Simulation summary

Sn2HfSSe5, 2D sheet, +1% uniaxial strain along the shortest lattice vector, other dimensions fixed | PBE | calculated band gap E_g 0.4 eV
ScLiAg2Cl6 (Fm-3m) | HSE06 | calculated band gap E_g 3.1 eV
Ni3Co4Mn (P-4m2), -1% strain applied along the [001] axis | LDA | calculated band gap E_g 0.0 eV
WS2, 2D sheet | HSE06+SOC | calculated band gap E_g 2.2 eV
Sn3ZrSe8 (P-3m1) | rVV10 | calculated band gap E_g 0.2 eV
BiNbSe4 (P-6m2) | PBE | calculated band gap E_g 0.0 eV
TaYO4 (P-4m2), under 3 GPa pressure | r²SCAN0 | calculated band gap E_g 5.0 eV; vs lab value: TaYO4 (phase not stated) at ambient pressure: optical gap = 5.0 eV (luminescence excitation spectrum)
AlB3As4 (P-43m) | HSE06 | calculated band gap E_g 1.6 eV
ordered Ge0.5Si0.5O2 (C2), (001)-plane biaxial strain: +4.5% | WC | calculated band gap E_g 4.1 eV
ordered GeS0.75Se1.25 (C2) | LDA | calculated band gap E_g 1.3 eV
orthorhombic InS (Pnnm), +1.5% shear strain between [100] and [001] | HSE06@PBE | calculated band gap E_g 1.5 eV; vs lab value: unstrained InS (orthorhombic, Pnnm): band gap = 2.07 eV (4.2 K)
Hf3TiO8 (P2/m) | GW (G0W0@PBE) | calculated band gap E_g 4.0 eV